{"formula": "amorphous phase of Al₂SiO₅", "case": "reaction Al-O + HF → Al-F + H-O of one molecule with one Al-O bond, at one 1.8 Å bond picked as typical, with the attacked Al bonded to 4 O, and the leaving O to 1 Si and 2 Al at angles of 92° and 138° to the bond, at the transition state", "xc": "r2SCAN+rVV10", "remark": "a learned potential made the glass; other bonds change too", "d(Al–O) between the attacked and leaving atoms [Å]": 1.84, "distance between the attacked Al and the F of the molecule [Å]": 2.14, "distance between the F of the molecule and the transferred H [Å]": 1.18, "r(leaving O···transferred H) [Å]": 1.15}